DFT results

r²SCAN on HSE06 geometries gives Cd_Ga–Ge_Ga in GaN (charge +1, spin 1/2, about C1 symmetry, nucleus: N with 3 Ga at 1.90 to 1.93 Å and 1 Cd at 2.13 Å, 3.54 Å from the atom with the most spin) a ¹⁴N NQCC of 0.66 MHz and an integrated spin magnetization in the atom's Voronoi volume of 0.070 electrons.
RPBE predicts that the Sn_Ta defect in bcc Ta (remark: the same calculation in PBEsol missed its lab check) has a one third of the trace of the isotropic elastic dipole tensor, Tr(P)/3 (positive if the defect expands the lattice) of 3.8 eV.
harmonic transition-state theory on optB88-vdW//rev-vdW-DF2 gives the reaction Ru(Cp)* → Ru(cyclo[CCHCHCHCH])* + H* on Al/Ru-terminated RuAl(110) (remark: the same calculation in rev-vdW-DF2 missed its lab check on barriers) a log10 of the forward rate constant in s⁻¹ at 200 °C of 1.8, a log10 of the forward rate constant in s⁻¹ at 300 °C of 3.6 and a log10 of the forward rate constant in s⁻¹ at 400 °C of 4.9.
rev-vdW-DF2 predicts that the reaction Ru(acac)3* → Ru(acac)2* + acac* on Ru(10-15) precovered with 5.9 Al per nm² (1.69 nm² cell, acac: acetylacetonate) (remark: this method missed its lab check on clean surfaces' barriers; a lower path, on which other bonds change too, may exist) has an activation barrier relative to the adsorbed reactant of 1.52 eV and an apparent activation barrier, referenced to the gas-phase reactant of -1.32 eV.
HSE06 on r²SCAN+rVV10 geometries gives In-Gd co-doped h-BN-like AlN (4.17% In, 4.17% Gd of cation sites), constrained to be planar (stress-free, one quasi-random Al44In2Gd2N48 cell) (remark: this method missed its lab check; 4f levels left out) a calculated E_g (counting any defect levels) of 3.97 eV.
PBEsol ΔSCF on r²SCAN geometries predicts that Hf_Zr–Si_Zr in m-ZrO₂ (charge 0, atom: Hf with 7 O at 2.04 to 2.27 Å, part of the defect) (remark: such values missed their lab check, which had only other elements; the frozen core may make Hf's shifts 10 to 20% too large) has a Hf 4f core-level binding energy shift relative to substitutional Hf on the Zr site in charge state 0 of -0.06 eV.
transition-state theory on r²SCAN+rVV10 predicts that the ligand transfer F* + AlH(CH3)2 → H* + AlF(CH3)2, which hands H to a top Si atom (originally bonded to 3 O and 1 F) on α-cristobalite SiO₂(101) with an F coverage of 4.9 nm⁻² (1.63 nm² cell) (remark: this method missed its lab check on barriers; a higher saddle may lie on the way) has a log10 of the rate per vacant site in s⁻¹ for barrier crossing from the gas phase, 1 Torr and 150 °C of 4.1, a log10 of the rate per vacant site in s⁻¹ for barrier crossing from the gas phase, 1 Torr and 250 °C of 3.5, a log10 of the rate per vacant site in s⁻¹ for barrier crossing from the gas phase, 1 Torr and 350 °C of 3.1, a lg(k/s⁻¹) at 150 °C, reactant already adsorbed of 10.0, a lg(k/s⁻¹) at 250 °C, reactant already adsorbed of 10.4 and a lg(k/s⁻¹) at 350 °C, reactant already adsorbed of 10.7.
HSE06 ΔSCF on r²SCAN geometries predicts that Si on Ga's site next to Zn on Ga's site in CuAu-I ordered InGaAs2 (space group P-4m2) (In and Ga in alternate (001) planes (the real alloy is mostly random), charge 0, atom: As with 1 Si at 2.37 Å, 1 Zn at 2.53 Å and 2 In at 2.64 Å, 2.4 Å from the defect) (remark: such values missed their lab check; one k-point can split like atoms by about 0.3 eV) has an As 3d core-level binding energy shift from the defect-free crystal of 0.08 eV.
r²SCAN on HSE06 geometries predicts that the Rh_Hf defect in ZrHfO₄ (space group Pc, #7) (polar orthorhombic phase, Hf and Zr in alternate (001) planes, charge -2, spin 1/2, about C1 symmetry, nucleus: O with 2 Zr at 2.05 to 2.17 Å and 1 Hf at 2.09 Å, 2.64 Å from the atom with the most spin) has an integrated spin magnetization in the atom's Voronoi volume of 0.034 electrons.
PBE0-D3(BJ)//ωB97X-D3(BJ) predicts that the gas-phase ion-pair formation e⁻ + Ti(NMe2)2 → Ti(NMe2)⁻ + NMe2⁺ (rearranged) + e⁻ (remark: not checked against measurements) has a thermochemical threshold at 0 K of 8.75 eV.
r²SCAN ΔSCF gives a Ga atom (with a share of the trapped electrons; neighbours O at 1.91, 1.98 and 1.98 Å; nearest metal Ga at 2.54 Å; 1.79 Å from the defect) at an O vacancy holding one H (charge -1; as H on metal; the missing O was bonded to 1 In and 2 Ga; nearest metals Ga at 1.7 Å, Ga at 1.8 Å, In at 2.4 Å, Zn at 2.8 Å and Zn at 3.2 Å) in amorphous InGaZnO4 (remark: not checked against measurements; a learned potential made the glass; metals trap two of the electrons, and in HSE06 such forms are almost never as stable as charge +1; without the cell's charged background, about 0.2 eV higher per unit of positive charge) a ΔE_B(Ga 2p) with respect to the pristine-film Ga average of -0.33 eV.
RPBE on rescaled r²SCAN geometries predicts that a free-standing 0.65 nm thick (11-20) film of MoP (space group P-6m2) (4 atomic layers, with 5.6 H atoms/nm² adsorbed in an ordered layer on the top face) (remark: functionals differ widely on its moments) has a DOS(E_F) normalised by the number of atoms in the conductor of 0.641 states/(eV atom).
r²SCAN predicts that Ge_Y–Hᵢ in cubic Y₂O₃ (charge +2, on the Y site with 6 O at 2.25 to 2.33 Å) (remark: such values missed their lab check) has an O 1s binding energy shift relative to defect-free bulk in the initial-state approximation (single atom 1.1 Å from the defect centre) of 1.86 eV, an O 1s binding energy shift relative to defect-free bulk in the initial-state approximation (single atom 2.1 Å from the defect centre) of 1.62 eV, an O 1s binding energy shift relative to defect-free bulk in the initial-state approximation (single atom 2.3 Å from the defect centre) of 1.60 eV, an O 1s binding energy shift relative to defect-free bulk in the initial-state approximation (single atom 2.4 Å from the defect centre) of 1.51 eV, an O 1s binding energy shift relative to defect-free bulk in the initial-state approximation (single atom 3.5 Å from the defect centre) of 0.69 eV and an O 1s BE shift vs. the defect-free crystal in the initial-state approximation (single atom 3.8 Å from the defect centre, 3rd highest in value of 3 environments at this distance) of 0.07 eV.
PBEsol on r²SCAN+rVV10 geometries predicts that a shorted capacitor of polar (Pca21) Hf0.5Zr0.5O2 (001) between O-ended IrO2(100) electrodes (10 cation planes thick, ordered alloy, rutile IrO2 strained to fit the film, abrupt single-domain model, polarization counted from cubic fluorite) (remark: not checked against measurements; the film became distorted at an interface) has an out-of-plane electric field E_film (negative if opposed to the polarization P) of -8.3 MV/cm.
rev-vdW-DF2 predicts that a 5-atom Sn cluster on bare Ge(100), with buckled dimers (p(2×2)) (lowest form found, unreacted with the surface) (remark: the same calculation in r2SCAN+rVV10 missed its lab check; the program warned about an electronic state; the flat form isn't level) has a per-atom atomization energy of the supported cluster, to free atoms and the bare surface of 3.40 eV.
r²SCAN+rVV10 gives cation-codoped polar orthorhombic HfO₂ containing Ba (6.25% of cation sites) and W (6.25% of cation sites) (stress-free, one quasi-random Hf28Ba2W2O64 cell, single domain, axis 1 the long one and 3 along the polarization as counted from fluorite) (remark: not checked against measurements; uncertain, as one strain is very soft) a piezoelectric modulus d33 of -3.3 pm/V, a piezoelectric modulus d31 of -7.8 pm/V, a piezoelectric modulus d32 of -0.5 pm/V, a piezoelectric modulus d15 of -3.8 pm/V and a piezoelectric modulus d24 of 7.8 pm/V.
ωB97M-V//ωB97X-D3(BJ) gives the gas-phase insertion Pt(CH3)3Cp + SiHCl → Pt(SiHClCH3)(CH3)2Cp a κ_Eckart (highest TS, 100 °C) of 1, a κ_Eckart (highest TS, 200 °C) of 1, a κ_Eckart (highest TS, 300 °C) of 1 and a κ_Eckart (highest TS, 400 °C) of 1.
HSE06 on r²SCAN geometries gives an O atom (bonded to 1 In and 2 Ga; 2.56 Å from the defect) at an O vacancy holding one H (charge +1; as H on metal; the missing O was bonded to 2 In and 1 Ga; nearest metals Ga at 1.9 Å, In at 1.9 Å, In at 2.5 Å, Ga at 2.9 Å and Zn at 3.0 Å) in amorphous indium gallium zinc oxide with an atomic ratio of In:Ga:Zn = 2:3:1 (remark: such values missed their lab check; a learned potential made the glass) an electric quadrupole coupling constant C_Q of the O-17 nucleus of 6.41 MHz.
rev-vdW-DF2//r²SCAN+rVV10 gives the reaction SbH3(g) → SbH2* + H* (dissociative adsorption; SbH2 goes to the In atom and H to the P atom) at two bonded surface atoms (bare In and bare P) on adsorbate-free InP(110) (1.47 nm² cell) (remark: r2SCAN+rVV10 missed its lab check on barriers) a forward barrier from the adsorbed state of 0.91 eV, a saddle-point energy relative to the reactant asymptote of 0.33 eV and an activation energy of the backward reaction of 1.44 eV.
r²SCAN with a full core hole predicts that an O atom (neighbours Zn at 1.91 Å (which has 4 O), Zn at 1.93 Å (4 O), In at 2.06 Å (5 O)) in amorphous indium gallium zinc oxide with an atomic ratio of In:Ga:Zn = 1:1:2 (defect-free, quenched sample 7, 1 eV broadening, energy scale calibrated to ZnO's measured peak) (remark: not checked against measurements; a learned potential made the glass) has an O K-edge absorption cross section at the 1st of 4 peaks of 1.01 Mb, an oxygen K-edge photoabsorption cross section at peak 2 of 4 of 0.61 Mb, a σ_abs at the 3rd of 4 O K-edge peaks of 0.49 Mb and a σ_abs at the 4th of 4 O K-edge maxima of 0.53 Mb.
optB86b-vdW on r²SCAN geometries gives aluminum impurity atoms dissolved in TiSi₂ (space group Cmcm, #63) (rich limits set by the pure elements or spontaneous vacancies, ignoring other compounds) (remark: not checked against measurements) an equilibrium activation energy for diffusion by the interstitial mechanism, relative to its most stable site (Ti-rich limit) of 6.15 eV and an equilibrium activation energy for diffusion by the interstitial mechanism, relative to its most stable site (Si-rich limit) of 5.30 eV.
optB86b-vdW on r²SCAN geometries gives Mn migration by the interstitial mechanism in Mo3Si (space group Pm-3n) (remark: not checked against measurements) an activation energy for migration in three dimensions of 0.94 eV and a dissolution energy of Mn at the rate-limiting saddle point (reference: bulk manganese) of 5.71 eV.
ωB97X-D3(BJ) predicts that WCl₅ + Ga(CH₃)₃ → W(CH₃)Cl₄ + Ga(CH₃)₂Cl (gas-phase ligand exchange) has a W–Cl interatomic distance for the bond that reacts in the first reactant of 2.30 Å, a Mayer bond index for the W-Cl bond that reacts in the first reactant of 1.10, a Hirshfeld charge of W in the first reactant of 0.51 e, a r(Ga-C) for the reacting bond of reactant 2 of 1.97 Å, a Mayer bond order (MBO) of the reactive Ga–C bond in the second reactant of 1.03 and a Hirshfeld charge on Ga in the second reactant of 0.52 e.
RPBE//r²SCAN+rVV10 gives F-covered Rh(111) at a coverage of 4.0 F atoms/nm², starting from the clean surface (0.75 nm² cell) (remark: r2SCAN+rVV10 missed its lab check on level shifts; r2SCAN+rVV10's magnetism here may be an artefact) a work function of 5.58 eV and a ΔΦ relative to the unmodified surface of 0.59 eV.